Computed values

- Ba2ZrTiO6 (space group No. 225): DFT (PBEsol) unit cell dimension a 8.142 angstrom